Computed values

r2SCAN+rVV10 gives SrCuScTeSe₂ (Cmcm) a distance to the next valence band of 0.11 eV.